First-principles data

formula  symmetry  method  bulk modulus [GPa]
orthorhombic Cd$_{4}$TeSe$_{3}$  Pmm2, #25  r²SCAN+rVV10  51
monoclinic AgSbS$_{16}$F$_{6}$  C2/c, #15  r²SCAN+rVV10  14
cubic Cs$_{12}$K$_{3}$Au$_{4}$  Im-3m, #229  DFT (r2SCAN)  4
Lu5Se4  R-3m  DFT (r2SCAN)  78
Ga3Te4  P-43m  r²SCAN+rVV10  29
rhombohedral PtTe  R-3m, #166  r²SCAN+D4  65
alpha-tetraphosphorus pentasulfide  -  r²SCAN+rVV10  12
triclinic Mn$_{3}$Fe$_{4}$(PO$_{4}$)$_{6}$  P-1, #2  r²SCAN+U  119
hexagonal Ta$_{3}$GaC$_{2}$  P6$_{3}$/mmc, #194  DFT (r2SCAN)  244
hexagonal YZnSn  P6$_{3}$/mmc, #194  r²SCAN+rVV10  73
tetragonal CdBeTe$_{2}$  I-42d, #122  r²SCAN+rVV10  51
orthorhombic Y$_{2}$AuAl  Amm2, #38  DFT (r2SCAN)  76